[DFT-r2SCAN] Co4Fe4Mn2PdPt [C2/m]: mass per unit volume = 9.487 g/cc, mean distance to the closest neighbouring atom = 2.464 Å, a-axis length = 8.279 Å, b = 5.949 Å, c = 6.523 Å, conventional-cell β = 108.5 °
[DFT-HSE06] AsCaSY [R3m]: calculated bandgap = 0.98 eV